{"formula": "(Sc, F) co-doped rutile TiO₂ with 1 Sc replacing Ti and 1 F replacing O in 8 formula units", "case": "lowest arrangement found, stress-free, space group Imm2, the ideal rutile cell's axes a ≤ b", "xc": "PBEsol on r2SCAN+rVV10 geometries", "remark": "this method missed its lab check", "clamped-ion permittivity ε_∞,a": 6.55, "b-axis optical permittivity": 6.55, "cc component of the high-frequency dielectric tensor ε_∞": 7.56}
{"formula": "anatase cell of 12 TiO₂ units in which magnesium replaces 1 of the titanium atoms and 1 oxygen atom is missing", "case": "lowest arrangement found, stress-free, space group P1, the ideal anatase cell's axes a ≤ b", "xc": "LDA", "remark": "the same calculation in r2SCAN+rVV10 missed its lab check", "soft phonon frequency for polarization along a [cm-1]": 281, "soft-mode frequency along the b axis [cm-1]": 255, "polar soft-mode frequency ω_SM along c [cm-1]": 345, "ratio of the soft-mode dielectric strength to the ionic permittivity along a": 0.20, "relative contribution of the soft mode to the lattice dielectric constant along b": 0.23, "soft-mode share of the c-axis lattice permittivity": 0.15}
{"formula": "atomic H adsorbed on Ir(111) precovered with 1.9 (MeCp) per nm²", "case": "1.61 nm² cell", "xc": "RPBE//rev-vdW-DF2", "remark": "the same calculation in rev-vdW-DF2 missed its lab check on clean surfaces", "formation energy with H₂(g) as the reference state [eV]": -0.29}
{"formula": "cleavage of the Si–O bond in the Hf silicate model cluster Si(OH)₃-OHf(OH)₃ by aqueous HF in the presence of H₃O⁺", "case": "3 further explicit waters, etchant at 1 mol/L, its parts already together, associative path", "xc": "PBE0-D3(BJ)/SMD//B3LYP-D4", "remark": "this method missed its lab check; the change with temperature is unreliable; the metal has fewer neighbors than in many solids, so may react far more easily than its film; the metal may hold too few waters; forms with a further bridge, which can be much lower, were left out", "log10 of the reaction rate per bond in 1/s from the Eyring equation at 80 °C with the preassociated etchant complex at 1 M": 3.5}
{"formula": "B1 MgO", "case": "interstitial H adjacent to interstitial H, charge +1, spin 1/2, about D2h symmetry, nucleus: Mg with 6 O at 2.03 to 2.14 Å, 2.03 Å from the atom with the most spin, mean of 4 alike", "xc": "PBEsol on HSE06 geometries", "remark": "this charge is never the stable one; the isotropic part lacks core polarization", "isotropic part of the ²⁵Mg hyperfine tensor [MHz]": -2.96, "anisotropic ²⁵Mg hyperfine coupling constant b (A∥ = a + 2b) [MHz]": -0.34}
{"formula": "gas-phase reaction Ru(C2H5)Cp(CO)2 + cyclo[NHSiH2NHSiH2] → Ru(NHSiH2NHSiH2CH2CH3)Cp(CO)2", "case": "second reactant: a molecular model of a silazane ring of two Si; surface modeled: silicon nitride", "xc": "transition-state theory with Eckart tunneling on PBE0-D3(BJ)//ωB97X-D3(BJ)", "remark": "not checked against measurements; a structure keeps a stray imaginary mode", "common logarithm of the high-pressure limiting rate coefficient in cm³ molecule⁻¹ s⁻¹ at 100 °C": -43.5, "common logarithm of the high-pressure limiting rate coefficient in cm³ molecule⁻¹ s⁻¹ at 200 °C": -37.7, "common logarithm of the high-pressure limiting rate coefficient in cm³ molecule⁻¹ s⁻¹ at 300 °C": -33.9, "common logarithm of the high-pressure limiting rate coefficient in cm³ molecule⁻¹ s⁻¹ at 400 °C": -31.2}
{"formula": "fifth intermediate in the aqueous cleavage of the Si-N bond of Si(NH2)2(OH)-N(SiH3)2 (a cluster model of silicon nitride) by HF", "case": "3 further explicit waters, etchant at 1 mol/L, associative path; at this point: adduct", "xc": "B3LYP-D4/C-PCM", "distance between the central Si and the leaving N [Å]": 2.087, "Si-F bond length (entering group) [Å]": 1.740, "angle between the newly formed bond and the leaving-group bond [degrees]": 86}
{"formula": "Co_5 cluster supported on a WSe₂ monolayer", "case": "lowest form found, unreacted with the surface", "xc": "r2SCAN+rVV10", "remark": "this method missed its lab check; rests on an intact structure that is metastable against reacting with the surface", "energy gain per atom on clustering of isolated adatoms (positive if clustering is favorable) [eV]": 0.89, "adatom detachment energy (one atom, final state an isolated adatom) [eV]": 1.40, "average binding energy per atom of the supported cluster, free-atom reference (positive = bound) [eV]": 2.60, "energy required to break up into separate 3- and 2-atom clusters on the surface [eV]": 1.69}